Crystal; Case; Functional; Remark; Bader charge of the reacting O atom at the transition state [e]; Bader charge of the reacting Si atom at the transition state [e]; Bader charge of the reacting C atom at the transition state [e]; Bader charge of the reacting F atom at the transition state [e]
amorphous SiO2 with 4.1 × 10¹⁴ F atoms/cm²; "etch step (*O)SiF3 + CH3F(g) → *OCH3 + SiF4(g) (CH3F breaking the last Si-O back bond; once the site has reacted with 1 HF), at the Si that starts bonded to F at 1.56, F at 1.57, F at 1.57 and O at 1.61 Å, whose 1.61 Å bond breaks, 1.45 nm² cell"; r2SCAN+rVV10; "one patch of a glass that a learned potential made; one site of one small amorphous model; the surface is metastable, as it has a lower form; charges from the smooth valence density"; -1.53; 3.30; 0.06; -0.78